{"compound": "Al2LaCaSi2", "space_group": "P-6m2", "method": "r2SCAN", "volume [Å³ per atom]": 22.7}
{"compound": "AlGaPd", "space_group": "Pnma", "method": "PBEsol", "formation energy [eV per atom]": -0.54}
{"compound": "LaMgSn", "space_group": "I4/mmm", "method": "PBEsol", "phonon-limited resistivity at 300 K [μΩ cm]": 61.4}
{"compound": "AlPd", "space_group": "P2_13", "method": "r2SCAN", "resistivity at 300 K of a square wire 8 nm wide in r2SCAN [μΩ cm]": 38.4}
{"compound": "AlLiI4", "space_group": "P-42c", "method": "LDA", "density [g/cm³]": 4.22}
{"compound": "BeYbRb2I6", "space_group": "Cmc2_1", "method": "HSE06", "calculated band gap [eV]": 3.50}
{"compound": "KGeSiH", "space_group": "P3m1", "method": "r2SCAN", "volume [Å³ per atom]": 20.8}
{"compound": "TiB2", "space_group": "R-3m", "method": "r2SCAN", "density [g/cm³]": 4.12, "cohesive energy [eV/atom]": 6.41, "states at Fermi level [per eV per atom]": 0.335, "experiment": "TiB2 (P6/mmm): density = 4.5 g/cm³ (pore-free), cohesive energy = 435 kcal/mol (298 K)"}
{"compound": "Rh3Li", "space_group": "Imm2", "method": "PBEsol", "logarithmic mean energy of the phonons that couple [meV]": 19.5, "London penetration depth without defects [nm]": 36, "coherence length without defects [nm]": 1527, "product of λ and the phonons' mean square energy [meV²]": 179, "thermodynamic critical field at 0 K [mT]": 5}
{"compound": "CaGeH", "space_group": "Cmcm", "method": "r2SCAN", "formation energy [eV per atom]": -0.57}
{"compound": "AuSrTeF", "space_group": "Cmme", "method": "r²SCAN+rVV10", "density [g/cm³]": 7.72, "cohesive energy [eV/atom]": 4.37}
{"compound": "BaPtH4", "space_group": "C2/c", "method": "r²SCAN+rVV10", "volume [Å³ per atom]": 13.8}